Computed values

With r²SCAN+rVV10, we obtain for a TiGe2 (001) [Fddd]/PtSn (10-11) [P63/mmc] stack a work of separation W_sep of 2.52 J/m2, a shortest interfacial contact distance of 2.38 angstrom and a work function of TiGe2 minus that of PtSn of -0.546 eV.